## bare Pt(111), reaction C4H9S* → C4H8 + SH* at a full inhibitor layer of butanethiol (bound by BuSH → C4H9S* + ½ H2; 5.4 per nm²), 1.67 nm² cell
transition-state theory on r2SCAN+rVV10 results
remark: this method missed its lab check on layers' densities and losses; a higher saddle may lie on the way; the reference surface relaxed to a lower form; with estimated vibrations
forward Arrhenius activation energy at 250 °C: 1.65 eV
decadic logarithm of the prefactor k0 (in s⁻¹) for the forward step at 250 °C: 12.9
250 °C rate constant in the forward direction, as log10(k/s⁻¹): -3.0

## hydroxylated (0001) surface of wurtzite ZnO with 5.6 bridging OH groups per nm², reaction HfCl4 → HfCl3* + Cl* at a full inhibitor layer of butanethiol (bound by BuSH + OH* → C4H9S* + H2O; 5.5 per nm²), 1.44 nm² cell
r2SCAN+rVV10 results
remark: an unconfirmed saddle; other bonds change too; the polar slab has an unscreened field
dTS(Hf–O), reacting atoms: 2.76 Å
dTS(Cl–Zn), reacting atoms: 2.36 Å
dTS(Hf–Cl), reacting atoms: 2.57 Å
dTS(O–Zn), reacting atoms: 1.92 Å

## amorphous Al2O3 with 7.2 OH/nm², reaction MoCl5 → MoCl4* + Cl* at a full inhibitor layer of 1,2-ethanedithiol (bound by ethanedithiol + OH* → C2H5S2* + H2O; 2.7 per nm²), 1.11 nm² cell, gas at 10 Pa
transition-state theory on optB88-vdW//r2SCAN+rVV10 results
remark: not checked against measurements; from a constrained structure, not a true saddle; one patch of a glass that a learned potential made; the slab has a lower form; with estimated vibrations
log10[k(400 °C)/s⁻¹] for the adsorbed precursor state reacting: 2.7

## pristine TiN(100), SiH3(NSi2H6) adsorbed on a full inhibitor layer of aniline (bound by aniline → C6H6N* + ½ H2; 4.5 per nm²), less one molecule per cell,, 1.78 nm² cell, gas at 10 Pa
transition-state theory on r2SCAN+rVV10 results
remark: not checked against measurements; with estimated vibrations
log10 θ_mol,eq (fractional, non-reactive) at 250 °C: -3.9

## W(110) (clean surface), MoCl5 adsorbed on a full inhibitor layer of 1,2-ethanedithiol (bound by ethanedithiol → C2H5S2* + ½ H2; 3.4 per nm²), less one molecule per cell,, 1.48 nm² cell
transition-state theory on r2SCAN+rVV10 results
remark: not checked against measurements; the inhibitors move aside, over an unknown barrier; with estimated vibrations
kB T² d ln k_des/dT for molecular desorption at 400 °C: 5.63 eV
log10 of the pre-exponential for desorption of the adsorbed molecule without reaction, in s⁻¹, at 400 °C: 18.7
log10 of the first-order rate constant for molecular desorption in s⁻¹ at 250 °C: -35.5
log10 of the first-order rate constant for molecular desorption in s⁻¹ at 400 °C: -23.4
log10 of the first-order rate constant for molecular desorption in s⁻¹ at 550 °C: -15.8

## bare Cu(111), (cyclopentadienyl)trimethoxohafnium adsorbed on a full inhibitor layer of aniline (bound by aniline → C6H6N* + ½ H2; 5.4 per nm²), 1.48 nm² cell
r2SCAN+rVV10 results
remark: not checked against measurements
energy of molecular adsorption, with negative values meaning bound: -0.53 eV

## amorphous MoO3 with 4.1 OH/nm² (model of the native oxide on Mo), reaction RuCp2 → C10H9Ru* + H* (by C-H scission, and then H2O leaves to the gas, taking the surface's OH with it; RuCp2 = bis(cyclopentadienyl)ruthenium), 1.46 nm² cell
optB88-vdW//r2SCAN+rVV10 results
remark: r2SCAN+rVV10 missed its lab check on barriers; a lower path may exist; a spin crossing wasn't calculated; a structure isn't fully relaxed; from a constrained structure, not a true saddle; its electronic state is in doubt; one patch of a glass that a learned potential made; the path was followed in a higher electronic state
transition-state energy relative to the separated reactants: 0.24 eV

## amorphous SiO2 with 4.1 OH/nm², reaction O-[C4H12NSi]* + Mo(NMe2)4 → O-Mo(NMe2)3* + [C4H12NSi]NMe2 (Mo(NMe2)4 = tetrakis(dimethylamido)molybdenum) at a full inhibitor layer of bis(dimethylamino)dimethylsilane (bound by SiMe2(NMe2)2 + H* → SiC4H12N* + C2H7N; 2.1 per nm²), 1.45 nm² cell, gas at 10 Pa
transition-state theory on ωB97M-V//r2SCAN+rVV10 results
remark: not checked against measurements; from a constrained structure, not a true saddle; one patch of a glass that a learned potential made; the slab has a lower form; with estimated vibrations
log10[k(250 °C)/s⁻¹] for the adsorbed precursor state reacting: -16.9

## hydroxylated h-La2O3(0001) with 10.0 OH nm⁻², reaction O-H* + Ru(EtCp)2 → O-Ru(EtCp)* + EtCpH (Ru(EtCp)2 = bis(ethylcyclopentadienyl)ruthenium) at a full inhibitor layer of aniline (bound by aniline + OH* → C6H6N* + H2O; 3.3 per nm²), less one molecule per cell,, 1.20 nm² cell
rev-vdW-DF2//r2SCAN+rVV10 results
remark: not checked against measurements; the slab has a lower form; the surface has many forms, and lower ones may exist
transition-state energy relative to the separated reactants: 1.96 eV
ΔE‡ (from the adsorbed state): 2.76 eV
inhibitor-induced shift in transition-state energy (inhibited minus uninhibited surface, each at its best site): 0.51 eV

## amorphous HfO2 with 6.7 OH per nm², carrying the product of Ru(dmbd)(CO)3 → Ru(dmbd)(CO)2* + CO, reaction Ru(dmbd)(CO)2* + H2 → Ru(dmbd)(CO)(H2)* + CO, 1.19 nm² cell
HSE06-D3(BJ)//r2SCAN+rVV10 results
remark: not checked against measurements; one patch of a glass that a learned potential made; the ligand could probably leave far faster unaided; the precursor's own reaction is doubtful
ΔE‡ (from the adsorbed state): 1.77 eV
transition-state energy relative to the separated reactants: 1.64 eV

## distorted cubic TaN(100), bare, (dimethylamino)trimethylsilane adsorbed, 1.54 nm² cell
transition-state theory on rev-vdW-DF2//r2SCAN+rVV10 results
remark: not checked against measurements; a structure isn't fully relaxed; its electronic state is in doubt; the ideal slab's distortion is peculiar to this cell
kB T² d ln k_des/dT for molecular desorption at 250 °C: 1.01 eV
log10 of the first-order rate constant for molecular desorption in s⁻¹ at 150 °C: 7.9
log10 of the first-order rate constant for molecular desorption in s⁻¹ at 250 °C: 10.2
log10 of the first-order rate constant for molecular desorption in s⁻¹ at 350 °C: 11.7
log10 of the first-order rate constant for molecular desorption in s⁻¹ at 450 °C: 12.8

## bare (010) surface plane of NiSi (Pnma indexing, shortest cell edge along b), reaction [C4H9S]* + Ru(tmm)(CO)3 → [C4H9S]Ru(tmm)(CO)2* + CO (Ru(tmm)(CO)3 = tricarbonyl(trimethylenemethane)ruthenium) at a full inhibitor layer of butanethiol (bound by BuSH → C4H9S* + H*; 4.4 per nm²), 1.13 nm² cell, gas at 10 Pa
transition-state theory on r2SCAN+rVV10 results
remark: not checked against measurements; the slab has a lower form; with estimated vibrations
kB T² d ln k_des/dT for the gaseous product at 250 °C: 0.75 eV
lg(A/s⁻¹), desorption of the gaseous product, T = 250 °C: 16.1
log10 of the rate coefficient for desorption of the gaseous product in s⁻¹ at 250 °C: 8.9

## amorphous Ta2O5 with 4.7 OH per nm², carrying the product of Ru(PhEt)(Et-chd) → RuC8H12* + C8H10* (and then C8H10 leaves to the gas), reaction Ru(Et-chd)* + H2 → Ru(H2)* + Et-chd (with the co-reactant's H-H bond parted), 1.27 nm² cell
r2SCAN+rVV10 results
remark: not checked against measurements; a barrierless path may exist; a higher saddle may lie on the way; a lower path may exist; one patch of a glass that a learned potential made; the precursor's own reaction is doubtful; the slab has a lower form
transition-state energy relative to the separated reactants: 1.13 eV

## bare Ta(110), reaction Ru(EtCp)2 → Ru(EtCp)* + EtCp* (Ru(EtCp)2 = bis(ethylcyclopentadienyl)ruthenium), 1.23 nm² cell, gas at 10 Pa
transition-state theory on rev-vdW-DF2//r2SCAN+rVV10 results
remark: this method missed its lab check on sticking probabilities; a higher saddle may lie on the way; the adsorbed molecule has a nearly broken bond
log10(net TOF / s⁻¹) at 150 °C, without competing reactions: 4.1
log10(net TOF / s⁻¹) at 250 °C, without competing reactions: 4.1
log10(net TOF / s⁻¹) at 350 °C, without competing reactions: 4.1
log10(net TOF / s⁻¹) at 450 °C, without competing reactions: 4.1

## bare tetragonal W2N(001), of the β-Mo2N type, reaction HfCl4 → HfCl3* + Cl*, 1.46 nm² cell
rev-vdW-DF2//r2SCAN+rVV10 results
remark: r2SCAN+rVV10 missed its lab check on barriers; its electronic state is in doubt; the slab has a lower form
ΔE‡ (from the adsorbed state): 0.83 eV
transition-state energy relative to the separated reactants: -3.17 eV

## Ru(0001) (clean surface), full inhibitor layer of benzenethiol (bound by PhSH → C6H5S* + ½ H2), 1.57 nm² cell, 1.9 molecules per nm²
optB88-vdW//r2SCAN+rVV10 results
remark: r2SCAN+rVV10 missed its lab check on layers' densities and losses
mean reaction energy per molecule: -3.63 eV

## rutile SnO2(110) terminated by 4.7 terminal and 4.7 bridging OH groups per nm², reaction O-[C3H9Si]* + HfCl4 → O-HfCl3* + [C3H9Si]Cl at a full inhibitor layer of (dimethylamino)trimethylsilane (bound by SiMe3(NMe2) + H* → SiC3H9* + C2H7N; 2.3 per nm²), less one molecule per cell,, 1.29 nm² cell
r2SCAN+rVV10 results
remark: not checked against measurements; sensitive to the slab's thickness
final-state energy with products adsorbed, relative to reactants at infinite separation: -0.94 eV
reaction energy to the fully separated products, referenced to the separated reactants: -0.59 eV

## bare Ru(0001) surface versus the bare amorphous Al2O3 surface, initial uptake of (1-ethyl-1,4-cyclohexadiene)(ethylbenzene)ruthenium with no inhibitor, precursor at 10 Pa
transition-state theory on r2SCAN+rVV10 (no better than guessing on published processes) results
remark: this method missed its lab check on sticking probabilities; first steps on ideal surfaces, not a film's selectivity; one patch of a glass that a learned potential made; this approach missed its lab check on selectivity; uptake on Ru(0001) may be too high; uptake on bare Al2O3 is rough
base-10 logarithm of the ratio of the uptake rate on Ru(0001) to that on bare Al2O3 at 150 °C: 0.0
base-10 logarithm of the ratio of the uptake rate on Ru(0001) to that on bare Al2O3 at 350 °C: 5.2

## disordered RuO2 on Ru(0001) with an OH density of 3.8 nm⁻² (ruthenium native-oxide model), reaction C4H9S* → C4H8 + S* + H* at a full inhibitor layer of butanethiol (bound by BuSH + OH* → C4H9S* + H2O; 3.8 per nm²), 1.57 nm² cell
r2SCAN+rVV10 results
remark: one patch of a glass that a learned potential made
length of the H-O bond created by the reaction, measured in the product: 0.97 Å

## hydroxylated monoclinic ZrO2(-111) with 4.5 bridging OH nm⁻², MoCl5 adsorbed on a full inhibitor layer of trimethoxy(propyl)silane (bound by Si(nPr)(OMe)3 + H* → SiC5H13O2* + CH4O; 2.3 per nm²), less one molecule per cell,, 1.33 nm² cell
transition-state theory on HSE06-D3(BJ)//r2SCAN+rVV10 results
remark: not checked against measurements; with estimated vibrations
kB T² d ln k_des/dT for molecular desorption at 400 °C: 1.76 eV
log10 of the first-order rate constant for molecular desorption in s⁻¹ at 250 °C: 0.7
log10 of the first-order rate constant for molecular desorption in s⁻¹ at 400 °C: 4.6
log10 of the first-order rate constant for molecular desorption in s⁻¹ at 550 °C: 7.0

## β-Si3N4(0001) with 6.0 OH and 6.0 NH per nm², carrying the product of Mo(cht)(CO)3 → Mo(cht)(CO)2* + CO, reaction Mo(cht)(CO)2* + H2 → MoH(CO)2(cht·H)*, 1.50 nm² cell
rev-vdW-DF2//r2SCAN+rVV10 results
remark: not checked against measurements; the precursor's own reaction is doubtful; the slab has a lower form
final-state energy with products adsorbed, relative to reactants at infinite separation: 1.05 eV

## Si(100)-(2×1) with two H per dimer, one on each dimer atom, reaction MoO2(acac)2 → MoO2(acac)* + acac* (opening one of the surface's Si-Si bonds; MoO2(acac)2 = bis(acetylacetonato)dioxomolybdenum), 2.36 nm² cell
r2SCAN+rVV10 results
remark: not checked against measurements
final-state energy with products adsorbed, relative to reactants at infinite separation: -0.32 eV

## Mo(110) (clean surface), bis(cyclopentadienyl)dimethylhafnium adsorbed, 1.12 nm² cell
r2SCAN+rVV10 results
remark: the adsorbed molecule has a nearly broken bond
supercell dipole moment change due to adsorption, positive when the positive end points to the vacuum: 1.05 e Å
adsorbate-induced work function shift: -1.74 eV
ΔZPE for adsorption: -0.15 eV
harmonic-limit adsorption entropy at 250 °C, 1 bar: -227 J/(mol K)

## Co(0001) (clean surface), dichlorobis(cyclopentadienyl)hafnium adsorbed, 0.84 nm² cell
optB88-vdW//r2SCAN+rVV10 results
remark: not checked against measurements; crowded by its periodic images; the adsorbed molecule has a nearly broken bond
energy of molecular adsorption, with negative values meaning bound: -1.59 eV